Calculated properties

According to LAK on r2SCAN geometries, an O atom (bonded to 1 In, 1 Ga and 1 Zn; 2.23 Å from the defect) at an O vacancy holding one H (charge -1; as H on metal; the missing O was bonded to 1 In, 1 Ga and 1 Zn; nearest metals Ga at 1.4 Å, In at 1.7 Å, Zn at 2.2 Å, Zn at 3.3 Å and In at 3.5 Å) in InGaZnO4 in the amorphous state (remark: such values missed their lab check; a learned potential made the glass; metals trap two of the electrons, and in HSE06 such forms are almost never as stable as charge +1) has a quadrupole coupling C_Q of ¹⁷O of 5.32 MHz. At the HSE06 on r2SCAN geometries level, an O atom (bonded to 4 In; 2.77 Å from the defect) at an O vacancy (charge +2; the missing O was bonded to 2 In, 1 Ga and 1 Zn; nearest metals Zn at 1.9 Å, In at 2.3 Å, In at 2.5 Å, Ga at 2.5 Å and Ga at 3.6 Å) in amorphous indium gallium zinc oxide with an atomic ratio of In:Ga:Zn = 10:1:1 (remark: such values missed their lab check; a learned potential made the glass) shows a quadrupole coupling C_Q of ¹⁷O of 1.69 MHz. According to LAK on r2SCAN geometries, an O atom (bonded to 1 Ga and 2 Zn; to 1 Ga and 3 Zn without the defect; 2.97 Å from the defect) at interstitial H (charge +1; as a hydroxyl; nearest metals Zn at 2.5 Å, Zn at 2.7 Å, In at 2.7 Å, Zn at 2.7 Å and Ga at 2.8 Å) in amorphous indium gallium zinc oxide with an atomic ratio of In:Ga:Zn = 1:3:6 (remark: such values missed their lab check; a learned potential made the glass; includes a lasting rearrangement of the glass) has a quadrupole coupling C_Q of ¹⁷O of 3.55 MHz. According to DFT (r2SCAN), an O atom (bonded to 3 In and 1 Zn at 2.03 to 2.23 Å) in amorphous ternary oxide containing indium and zinc in a mole ratio of 1 to 1 (quenched structure 3, no defects) (remark: such values missed their lab check; a learned potential made the glass) has a quadrupole coupling C_Q of ¹⁷O of -2.97 MHz and a field-gradient asymmetry η of 0.69.